First-principles data

BaPd2Cd9 (I41/amd) / r²SCAN / formation energy from the elements: -0.34 eV per atom
orthorhombic ZnSiN₂ / r²SCAN with independent particles and HSE06's gap, at 589 nm / Δn at 589 nm (for hν < direct E_g): 0.033 / refractive index at 589 nm (for photon energies below the direct gap): 2.14